We ran ωB97X-D3(BJ) on the first-order saddle point on the gas-phase ligand-exchange pathway from SiH2I2 + SiCl(CH3)3 to SiH2ClI + SiI(CH3)3 (along the singlet reaction coordinate) and found that its length of the forming Si–I bond is 2.94 Å and its Mayer bond order between the bond-forming Si and I atoms is 0.47.